| Crystal | Symmetry | Theory | Result |
|---|---|---|---|
| K<sub>4</sub>LiNp<sub>3</sub>O<sub>12</sub> (potassium lithium neptunium oxide) | I4/mmm, No. 139 | r2SCAN+U | ⟨V<sub>Bader</sub>⟩(K) 18.5 Å³; ⟨V<sub>Bader</sub>⟩(Li) 4.1 Å³; ⟨V<sub>Bader</sub>⟩(Np) 13.6 Å³; ⟨V<sub>Bader</sub>⟩(O) 15.7 Å³ |
| Ti<sub>2</sub>PdPtCu<sub>2</sub>Ga<sub>2</sub> | P-4m2, No. 115 | r2SCAN meta-GGA | ε<sub>2</sub> at 3 eV excluding the intraband (Drude) term 19; ε<sub>2</sub> at 5 eV excluding the intraband (Drude) term 11 |
| Ba6AgGa2 | Immm | r2SCAN meta-GGA | magnetic moment per atom 0.15 μB per atom |
| intermetallic Ca<sub>5</sub>AgZn<sub>4</sub> | P4/mmm, No. 123 | r2SCAN meta-GGA | 11 component of the elastic stiffness tensor in Voigt notation 56.5 GPa; 12 component of the elastic stiffness tensor in Voigt notation 29.0 GPa; 13 component of the elastic stiffness tensor in Voigt notation 27.0 GPa; 33 component of the elastic stiffness tensor in Voigt notation 57.1 GPa; 44 component of the elastic stiffness tensor in Voigt notation 27.9 GPa; 66 component of the elastic stiffness tensor in Voigt notation 31.7 GPa |
| BaSrGe3 | Cmcm | r2SCAN meta-GGA | compression modulus 38 GPa |
| CaIr2Ge2 | I4/mmm | r2SCAN meta-GGA | distance between the nearest iridium and germanium atoms 2.45 Å; distance between the nearest calcium and germanium atoms 3.21 Å |
| ordered TaGa<sub>0.5</sub>Al<sub>0.5</sub> | Cmcm, No. 63 | r2SCAN meta-GGA | cell volume per atom 16.2 Å³/atom |
| AcCrOsO<sub>6</sub> (actinium chromium osmium oxide) | P312, No. 149 | r2SCAN+U | avg. Bader charge (Cr) 1.91 e; avg. Bader charge (Ac) 2.42 e; avg. Bader charge (Os) 2.52 e; avg. Bader charge (O) -1.14 e |
| intermetallic PdPtAu | P3m1, No. 156 | r2SCAN meta-GGA | ratio of absorption cross-section to particle volume for a small sphere suspended in water at wavelengths of 400 to 700 nm 17 μm²/μm³; ratio of absorption cross-section to particle volume for a small sphere suspended in water at wavelengths of 700 to 1350 nm 3.1 μm²/μm³ |
| La<sub>3</sub>NpO<sub>6</sub>Cl<sub>3</sub> | P6<sub>3</sub>/m, No. 176 | r2SCAN meta-GGA | ΔE<sub>f</sub> -3.36 eV/atom |
| Y<sub>3</sub>Cu<sub>4</sub>Sn<sub>2</sub>Si<sub>2</sub> (yttrium copper tin silicide) | Immm, No. 71 | r2SCAN meta-GGA | N(E<sub>F</sub>) including spin-orbit coupling 0.21 per eV per atom |
| LiPaTiSe4 | Imma | r2SCAN+rVV10 | cell volume per atom 24.4 Å³/atom |